compound; symmetry; system; expt.; method; remark; result
Ga₄NP₂Sb; P3m1; (112̄0) slab, 9.5 Å thin film; -; r2SCAN; -; γ_surf 0.04 J/m²
D024 Pt₃Zr; P6₃/mmc; (0001) slab, 20.8 Å thin film; -; HSE06; -; E_vac − EF 4.98 eV
SnPd₇P₂; Fmmm; (1 1 0) slab, 5.9 Å thin film; -; AM05; -; E_vac − EF 4.38 eV
Y₄C₂Te; R3̄m; -; -; r2SCAN; -; DOS near EF (about ±0.2 eV) 0.463 states/eV per atom
CaLiAs; P4/nmm; -; -; LAK; doubtful: it includes the strain energy of another functional's geometry; E_form -1.09 eV/atom
MoNb₂TaS₈; Pmm2; neutral S vacancy (V_S) (site 3 of 4), supercell of 24 atoms; -; OFR2; doubtful: the average over energy may be far from the value at the Fermi level itself, and can even change the other way; DOS near EF (about ±0.4 eV) 0.519 states/eV per atom
SbSe₂; C2/m; isolated sheet, 2-layer-thick film; -; HSE06+D3; doubtful; electron affinity χ 3.77 eV
Zn₄ScLa₃; P4/mmm; neutral Zn antisite on the La site (Zn_La) (12-fold site), 32-atom cell, chemical potentials of the pure elements; -; OFR2; doubtful: it includes the strain energy of another functional's geometry; energy of formation 0.66 eV
SrThBr6; -; I substituting for Br (next to 2 Th) in a sheet, 1 in 24; -; PET-OMat-S (machine-learned potential); -; substitutional energy 0.71 eV
SnMnTl₂Cl₆; R3̄; -; -; LDA; not the ground state; conduction-band effective mass 0.76 mₑ
niobium gallium carbide (Nb₂GaC); R3̄m; Cd on the Ga site (Cd_Ga), 1/7 substitution; -; r2SCAN; -; "unit-cell parameter a 3.147 Å; lattice parameter c 20.65 Å; mean distance between the dopant and its 12 nearest neighbours 3.033 Å; lattice volume change on a per-atom basis 0.996 %"
HgCd₃Te₄; P3m1; (112̄0) slab, 11.5 Å thin film; Cd0.75Hg0.25Te (alloy, F-43m): optical gap 1.15 eV (film, electrodeposited as x = 0.72, annealed at 300 C with Hg loss, optical absorption); HISS; -; calculated band-gap energy 2.13 eV
IrMn₂N; P6̄m2; Co on the Mn site (Co_Mn), 1/18 substitution; -; PBEsol; -; DOS near EF (about ±0.4 eV) 1.006 states/eV per atom
AgYSrSTe₂; Cmcm; neutral Ag antisite on the Y site (Ag_Y), 36-atom cell, chemical potentials of the pure elements; -; MACE-MPA-0 (machine-learned potential); -; energy of formation 4.15 eV
NbTbBa₂O₆; I4/m; -; -; r2SCAN; -; E_form -3.39 eV/atom
CuAgSb; P4/nmm; -; -; PET-OMat-S (machine-learned potential); -; "C44 15.42 GPa; Voigt-Reuss-Hill Poisson ratio ν_VRH 0.378; longitudinal acoustic velocity (polycrystalline average) 3.623 km/s; transverse elastic wave velocity in the polycrystal 1.603 km/s; θD from elastic constants 201.6 K"
Cd₃Se₂Te; Imm2; (0 1 0) slab, 6.6 Å thin film; -; r²SCAN+SOC; -; ionization potential (IP) 5.45 eV
Au₂YMg; P4/mmm; (1 1 0) slab, 9.6 Å thin film; -; r2SCAN; -; "mean NN distance 2.880 Å; slab thickness d between the centres of the outermost atoms 7.607 Å; shortest interatomic contact 2.813 Å"
perovskite gadolinium scandium oxide; -; Rh on the Gd site (Rh_Gd), 1/8 substitution; -; r2SCAN; -; "net μ_spin per cell 49 μB; maximum spin magnetic moment on a single atom 6.753 μB"
CrLiSe₂; P3̄m1; (112̄0) slab, 10.9 Å thin film; -; HSE06; -; "mean NN distance 2.498 Å; slab thickness d between the centres of the outermost atoms 9.410 Å; shortest interatomic contact 2.417 Å"
B₅N₄As; Imm2; Cd on the B site (Cd_B) (next to 4 N), 1/25 substitution; -; BEEF-vdW; -; DOS near EF (about ±0.4 eV) 0.035 states/eV per atom
MoWTi₂Te₈; Pmm2; neutral Te vacancy (V_Te) (next to 1 Mo and 2 Ti), 24-atom cell, chemical potentials of the pure elements; -; r2SCAN; doubtful: it includes the strain energy of another functional's geometry; energy of formation 1.35 eV
Ba3SrFe2O9; P-3m1; neutral Fe vacancy, 45-atom cell; -; PBEsol+DMFT; not the ground state; "largest screened d-shell local moment in the paramagnetic phase 2.891 μB; largest unscreened (instantaneous) d-shell local moment 3.157 μB"
Ge₇Sb; R3m; -; -; r²SCAN+SOC; -; E_form 0.39 eV/atom